PbSi5C2 (No. 38) by DFT (r2SCAN) -> theoretical density 4.663 g/cm^3, average nearest-neighbour interatomic distance 2.090 Å, lattice constant a 3.178 Å, b 7.884 Å, lattice parameter c 10.56 Å, ⟨d_NN⟩ (Pb site, 4-fold coordination) 2.579 Å
Ca2RuNiGe2 (No. 115) by MS-B86bl -> average volume per atom 20.3 Å³/atom
MoAl2 (No. 65) by DFT (PBEsol) -> average volume per atom 14.9 Å³/atom
α-SrSiO3 (C2/c) by hybrid DFT (HSE06) -> calculated minimum direct band gap 6.498 eV